[GGA-PBEsol] PdNiGe (P4/nmm), (001) surface, 6.2 Å film (remark: doubtful): density of states within about 0.2 eV of the Fermi level = 0.066 states/eV per atom
[GGA-PBEsol] MgZnSi2N4 (Pc, monoclinic), neutral magnesium vacancy, 32-atom supercell: net spin moment of the cell = 2 μB, largest spin moment on one atom = 0.258 μB
[PBE+D3(BJ)] 2H-TaS2 (P63/mmc), neutral Ta vacancy, 24-atom cell: mean outward shift of the defect site's first shell of neighbours = 0.022 Å, largest shift of a host atom = 0.069 Å
[GGA-PBE] Hg3In (Pmmn), (100) surface, 8.5 Å film (remark: doubtful): density of states within about 0.2 eV of the Fermi level = 0.432 states/eV per atom